Calculated properties

* cubic strontium dichloride, (110)-plane biaxial strain: -1%: PBE+D3(BJ) energy relative to the unstrained cell 1.056 meV/atom, mean in-plane stress, positive in tension -0.566 GPa
* CuAu-ordered InGaP2 in P-4m2, +1.5% biaxial strain in the (001) plane: GFN1-xTB (tight binding) energy relative to the unstrained cell 3.123 meV/atom, mean in-plane stress, positive in tension 1.371 GPa
* MgZnSe2 in R-3m, +2% biaxial (0001) strain at constant perpendicular cell length: DFT-PBE energy relative to the unstrained cell 7.336 meV/atom, mean in-plane stress, positive in tension 2.908 GPa
* Ga2AlNAs2 in I-4m2, (001)-plane biaxial strain: +2%: DFT-PBE energy relative to the unstrained cell 6.014 meV/atom, mean in-plane stress, positive in tension 2.478 GPa